First-principles data

1. In2Ga3AsBi4 (Imm2): PBEsol Debye temperature derived from elastic moduli 166.9 K
2. tetragonal AlGaSrS₄ (P4/nbm): HSE06 Debye temperature derived from elastic moduli 310.6 K